First-principles data

Formula	Case	Theory	Remark	O K-edge onset energy (σ = 0.25 Mb) [eV]	Absorption-weighted mean photon energy ⟨E⟩ at the O K edge from 528 to 548 eV [eV]	O K-edge XANES peak energy (peak 1 of 2) [eV]	E_peak (O K-edge XAS, 2nd of 2 peaks) [eV]
amorphous InGaZnO4	O atom (neighbours Ga at 1.87 Å (which has 4 O), Zn at 1.92 Å (3 O), Zn at 2.08 Å (4 O), Zn at 2.19 Å (5 O)), defect-free, quenched sample 8, 1 eV broadening, energy scale calibrated to ZnO's measured peak	LAK with a full core hole on r2SCAN geometries	such values missed their lab check; a learned potential made the glass	532.10	538.62	534.1	542.1